DFT results

| Compound | Case | Functional | Remark | Result |
|---|---|---|---|---|
| bare germanium (001) wafer surface, 2×1 reconstructed | reaction H2S(g) → SH* + H* (dissociative adsorption) at neighbouring atoms of two dimers in one row (bare Ge and bare Ge), A = 2.56 nm² per surface cell | transition-state theory on r²SCAN+rVV10 | this method missed its lab check on barriers | base-10 logarithm of the rate constant (s⁻¹) at 300 °C, with the adsorbed state as the initial state 10.9; base-10 logarithm of the rate constant (s⁻¹) at 400 °C, with the adsorbed state as the initial state 11.0; base-10 logarithm of the rate constant (s⁻¹) at 500 °C, with the adsorbed state as the initial state 11.2 |
| dimerized silicon (100)-(2×1) with one Si–H bond per dimer atom | reaction Si-H* + Sn(iPr)(NMe2)3 → Si-Sn(iPr)(NMe2)2* + HNMe2 (ligand exchange on a hydrogen-ended surface), in-plane supercell area of 1.18 nm² | transition-state theory on HSE06-D3(BJ)//r²SCAN+rVV10 with a ωB97M-V cluster correction | not checked against measurements | log_10 k(100 °C) for barrier crossing by the adsorbed reactant (k in s⁻¹) 4.9; log_10 k(200 °C) for barrier crossing by the adsorbed reactant (k in s⁻¹) 6.5; log_10 k(300 °C) for barrier crossing by the adsorbed reactant (k in s⁻¹) 7.6; log_10 k(400 °C) for barrier crossing by the adsorbed reactant (k in s⁻¹) 8.4 |
| hydroxylated rutile SnO2(110) with 4.7 terminal OH and 4.7 bridging OH per nm² | reaction OH* + EtOH → OEt* + H2O (surface group's replacement), A = 1.29 nm² per surface cell | transition-state theory on ωB97M-V//r²SCAN+rVV10 | not checked against measurements; a lower path may exist; sensitive to the slab's thickness | base-10 logarithm of the rate constant (s⁻¹) at 100 °C, with the adsorbed state as the initial state -0.2; base-10 logarithm of the rate constant (s⁻¹) at 200 °C, with the adsorbed state as the initial state 2.6; base-10 logarithm of the rate constant (s⁻¹) at 300 °C, with the adsorbed state as the initial state 4.5; base-10 logarithm of the rate constant (s⁻¹) at 400 °C, with the adsorbed state as the initial state 5.8 |
| α-cristobalite SiO2(101) slab with 4.9 single Si–OH groups per square nanometer of surface | reaction O-WF5* + glycol → O-WF4(OCH2CH2OH)* + HF (co-reactant's ligand exchange; following O-H* + WF6 → O-WF5* + HF; the grafted W is bonded to one O of the surface), in-plane supercell area of 1.63 nm² | transition-state theory on rev-vdW-DF2//r²SCAN+rVV10 | r2SCAN+rVV10 missed its lab check on barriers | log_10 k(400 °C) for barrier crossing by the adsorbed reactant (k in s⁻¹) 4.9 |
| hydroxylated α-Al2O3 (0001) with a bridging OH density of 15.3 nm⁻² | reaction O-InMe2* + H2O → O-InMe(OH)* + CH4 (co-reactant's ligand exchange; following O-H* + InMe3 → O-InMe2* + CH4; the grafted In is bonded to one O and one OH of the surface), in-plane supercell area of 1.37 nm² | transition-state theory on rev-vdW-DF2//r²SCAN+rVV10 | r2SCAN+rVV10 missed its lab check on barriers | log_10 k(300 °C) for barrier crossing by the adsorbed reactant (k in s⁻¹) 5.5; log_10 k(400 °C) for barrier crossing by the adsorbed reactant (k in s⁻¹) 6.7 |
| bare wz-ZnO(10-10) surface | reaction AlMe2(OiPr) → AlMe(OiPr)* + Me* (dissociative adsorption), A = 1.34 nm² per surface cell | transition-state theory on RPBE//r²SCAN+rVV10 | r2SCAN+rVV10 missed its lab check on barriers | base-10 logarithm of the rate constant (s⁻¹) at 100 °C, with the adsorbed state as the initial state 10.1; base-10 logarithm of the rate constant (s⁻¹) at 200 °C, with the adsorbed state as the initial state 10.5; base-10 logarithm of the rate constant (s⁻¹) at 300 °C, with the adsorbed state as the initial state 10.9; base-10 logarithm of the rate constant (s⁻¹) at 400 °C, with the adsorbed state as the initial state 11.1 |
| β-Si3N4(0001) with respective NH2 and NH surface densities of 6.0 and 6.0 nm⁻² | reaction N-H* + Al(NMe2)3 → N-Al(NMe2)2* + HNMe2 (first ligand exchange), in-plane supercell area of 1.50 nm² | transition-state theory on HSE06-D3(BJ)//r²SCAN+rVV10 with a ωB97M-V cluster correction | r2SCAN+rVV10 missed its lab check on barriers; the products lie above the transition state | log_10 k(100 °C) for barrier crossing by the adsorbed reactant (k in s⁻¹) 3.6; log_10 k(200 °C) for barrier crossing by the adsorbed reactant (k in s⁻¹) 5.4; log_10 k(300 °C) for barrier crossing by the adsorbed reactant (k in s⁻¹) 6.6; log_10 k(400 °C) for barrier crossing by the adsorbed reactant (k in s⁻¹) 7.5 |
| AlN(0001) 2×2 (N adatoms, H-covered) | reaction CH3(g) + H* → CH4(g) (abstraction by a radical) at a surface N adatom, A = 1.00 nm² per surface cell | transition-state theory on HSE06-D3(BJ)//r²SCAN+rVV10 | r2SCAN+rVV10 missed its lab check on barriers; a higher saddle may lie on the way; an electron probably moves on adsorption; the barrier may be largely the molecule's release from another site; the surface has already gained unpaired spins | base-10 logarithm of the rate constant (s⁻¹) at 1100 °C, with the adsorbed state as the initial state 9.2; base-10 logarithm of the rate constant (s⁻¹) at 1350 °C, with the adsorbed state as the initial state 9.9; base-10 logarithm of the rate constant (s⁻¹) at 1600 °C, with the adsorbed state as the initial state 10.4 |
| a-InGaZnO4 with 6.9 OH/nm² | reaction O-Hf(NEtMe)3* + H2O → O-Hf(NEtMe)2(OH)* + HNEtMe (co-reactant's ligand exchange; following O-H* + Hf(NEtMe)4 → O-Hf(NEtMe)3* + HNEtMe; the grafted Hf is bonded to two O of the surface), A = 1.16 nm² per surface cell | transition-state theory on HSE06-D3(BJ)//r²SCAN+rVV10 | r2SCAN+rVV10 missed its lab check on barriers; one patch of a glass that a learned potential made; the products lie above the transition state; the reference surface relaxed to a lower form | base-10 logarithm of the rate constant (s⁻¹) at 400 °C, with the adsorbed state as the initial state 8.5 |
| Si0.5Ge0.5(100) fully covered by OH–Si–Ge–H dimers, with the adsorbates on alternating sides of the row | etch step (*Ge)2(*GeH)Si(OH) + H2O(g) + H2O(g) → (*Ge)(*GeH)Si(OH)2 + *GeH + H2O(g) (H2O breaking the Si-Ge back bond, with a second H2O as the proton's relay), Si site with initial bond lengths Si-O 1.66 Å and Si-Ge 2.39, 2.39, 2.46 Å, breaking the 2.39 Å bond, 1.22 nm² cell | transition-state theory on RPBE//r²SCAN+rVV10 | r2SCAN+rVV10 missed its lab check on barriers; one random arrangement of the alloy | log10 of the forward rate constant (s⁻¹) at 25 °C, starting from the adsorbed reactant -17.2; log10 of the forward rate constant (s⁻¹) at 250 °C, starting from the adsorbed reactant -5.0; log10 of the forward rate constant (s⁻¹) at 600 °C, starting from the adsorbed reactant 1.5 |
| bare InSb(110) surface | reaction AsH2C(CH3)3(g) → AsHC(CH3)3* + H* (dissociative adsorption; AsHC(CH3)3 goes to the In atom and H to the Sb atom) at two bonded surface atoms (bare In and bare Sb), A = 1.80 nm² per surface cell | transition-state theory on HSE06-D3(BJ)//r²SCAN+rVV10 | r2SCAN+rVV10 missed its lab check on barriers | base-10 logarithm of the rate constant (s⁻¹) at 300 °C, with the adsorbed state as the initial state 1.1; base-10 logarithm of the rate constant (s⁻¹) at 400 °C, with the adsorbed state as the initial state 2.8; base-10 logarithm of the rate constant (s⁻¹) at 500 °C, with the adsorbed state as the initial state 4.1 |
| otherwise bare GaAs(110) | reaction C2H5* + H* → C2H6(g) (recombinative desorption) at two top atoms that face each other across a trough (Ga-C2H5 and As-H), A = 1.35 nm² per surface cell | transition-state theory on r²SCAN+rVV10 | this method missed its lab check on barriers | log10 k (k in s⁻¹) at 400 °C 5.3; log10 k (k in s⁻¹) at 550 °C 6.7; log10 k (k in s⁻¹) at 700 °C 7.6 |